Q: What does DFT (PBEsol) give for substitutional oxygen on the sulfur site (OS) (5-fold site) in Sc3S4 (P-1) (1-in-16 replacement)?
A: The density of states within about 0.4 eV of the Fermi energy is 0.287 states/eV per atom.

Q: What does r2SCAN meta-GGA give for Sc4AgCu2Al (R-3m)?
A: The unit-cell edge length a is 4.694 Å and the unit cell dimension c is 23.16 Å.

Q: What does DFT-LDA give for a Ba2IrPdIn4(010) slab (Amm2) (6.8 Å thin film)?
A: The density of states within about 0.2 eV of the Fermi energy is 0.465 states/eV per atom.

Q: What does r2SCAN meta-GGA give for a BaCu(11-20) slab (R-3m) (6.6 Å thin film)?
A: The E_surf is 0.5 J/m^2.

Task: estimate the DFT (PBEsol) result for InMoO4F (C2/m).
Answer: theoretical maximum gap around the Fermi energy 3.869 eV and theoretical occupied-unoccupied gap 3.869 eV

Task: estimate the PBEsol+SOC result for substitutional iron on the zinc site (FeZn) in ZnAl2Te4 (I-4) (1-in-5 replacement).
Answer: total magnetic moment per cell 3.983 Bohr magnetons, maximum atom-resolved spin moment 3.194 Bohr magnetons and highest atom-resolved orbital moment mL in absolute value 0.104 Bohr magnetons

Q: What does r2SCAN+rVV10 give for Fe substituting for W in W2B (I4/mcm) (25% Fe)?
A: The density of states within about 0.4 eV of the Fermi energy is 0.496 states/eV per atom, the spin polarisation of the electronic states near the Fermi level is -15.82 %, the total magnetic moment per cell is 1.898 Bohr magnetons and the maximum atom-resolved spin moment is 2.251 Bohr magnetons.

Q: What does HSE06 hybrid DFT give for MgCd3S3Se (P3m1)?
A: The theoretical direct band gap is 2.008 eV.

Q: What does r2SCAN meta-GGA give for a neutral Zn vacancy (site 1 of 2) in MgZn3Si2O8 (C2) (28-atom cell)?
A: The total magnetic moment per cell is 2 Bohr magnetons and the maximum atom-resolved spin moment is 0.245 Bohr magnetons.

Q: What does PET-OMat-S+D3(BJ) (machine-learned potential) give for YAl2InN4 (P2/m)?
A: The G_VRH is 125.7 GPa, the Young's modulus (Voigt–Reuss–Hill average) is 311.8 GPa, the highest zone-center phonon frequency of the computed cell is 653.8 cm^-1, the VRH Poisson's ratio is 0.240, the polycrystalline longitudinal sound velocity is 7.814 km/s and the S-wave velocity of the polycrystalline material is 4.569 km/s.

Task: estimate the r2SCAN meta-GGA result for SrWF6 (C2).
Answer: R at 589 nm 4.186 %, refractive index at 589 nm 1.514, imaginary part of the refractive index at 589 nm 0.001, refractive index at 193 nm 2.027 and imaginary part of the refractive index at 193 nm 0.048

Task: estimate the HISS result for CdHg3Se4 (I-42m).
Answer: theoretical maximum gap around the Fermi energy 0.430 eV and theoretical occupied-unoccupied gap 0.430 eV